When CrAu2Pd in P4/mmm is calculated with PBEsol+SOC, the D(E) averaged from about 0.4 eV below to about 0.4 eV above EF is 0.675 states/eV per atom, the largest on-site spin moment is 3.464 μ_B and the highest atom-resolved orbital moment mL in absolute value is 0.020 μ_B.
We ran HSE06 on orthorhombic SrNiRuSiGe in C222₁, orthorhombic and found that its D(E) averaged from about 0.4 eV below to about 0.4 eV above EF is 0.260 states/eV per atom, its GH is 64.76 GPa, its Young's modulus E in the Hill approximation is 154.6 GPa, its frequency of the highest optical mode at Γ in the computed cell is 418.1 1/cm, its ΔH_mix relative to SrNiRuGe₂ (I-4m2) and SrNiRuSi₂ (I-4m2) is -3.992 meV per atom and its νH is 0.194.
We ran TASK on CdCrSn in P4/nmm and found that its D(E) averaged from about 0.4 eV below to about 0.4 eV above EF is 0.410 states/eV per atom and its largest on-site spin moment is 4.060 μ_B.
When tetragonal Sr₃Ga₂S₆ in I4/mmm, tetragonal is calculated with SCAN+rVV10, the D(E) averaged from about 0.4 eV below to about 0.4 eV above EF is 0.137 states/eV per atom.
When Ca3Cu2O5 in Immm is calculated with BLYP, the D(E) averaged from about 0.4 eV below to about 0.4 eV above EF is 0.204 states/eV per atom.
We ran SCAN+rVV10 on trigonal ordered Hf₀.₈Zr₀.₂S₁.₈Te₀.₂ in P3m1, trigonal (uniaxial [11-20] strain of +3%) and found that its D(E) averaged from about 0.4 eV below to about 0.4 eV above EF is 0.191 states/eV per atom.
We ran r2SCAN on monoclinic Au₄MnCu in P2/m, monoclinic and found that its D(E) averaged from about 0.4 eV below to about 0.4 eV above EF is 0.319 states/eV per atom, its spin polarisation of the electronic states near the Fermi level is -14.94 %, its frequency of the highest optical mode at Γ in the computed cell is 215.2 1/cm and its largest on-site spin moment is 4.303 μ_B.
When LaHg3Si in Fmm2 is calculated with LDA, the D(E) averaged from about 0.4 eV below to about 0.4 eV above EF is 0.335 states/eV per atom.
We ran HISS on Zr4Ti4Si3Ge in I4mm and found that its D(E) averaged from about 0.4 eV below to about 0.4 eV above EF is 0.571 states/eV per atom and its ΔH_mix relative to ZrTiSi (P4/nmm) and ZrTiGe (P4/nmm) is -0.374 meV per atom.
We ran rev-vdW-DF2 on orthorhombic ZrIn₃ in Fmmm, orthorhombic and found that its D(E) averaged from about 0.4 eV below to about 0.4 eV above EF is 0.402 states/eV per atom.
We ran HISS on monoclinic Ba₃Rh₆Zn₂Cd in C2/m, monoclinic and found that its D(E) averaged from about 0.4 eV below to about 0.4 eV above EF is 0.302 states/eV per atom and its ΔH_mix relative to BaRh₂Zn (R-3m) and BaRh₂Cd (R-3m) is 7.386 meV per atom.
We ran rev-vdW-DF2 on tetragonal Nb₂Ag in P4/nmm, tetragonal and found that its D(E) averaged from about 0.4 eV below to about 0.4 eV above EF is 0.875 states/eV per atom.